First-principles data

sapphire (Al2O3), C_Al-Vac_O associate, charge +3, C1 symmetry by RPBE at r²SCAN's lattice → mean distance from C to 3 O neighbours (for the defect's C) 1.299 Å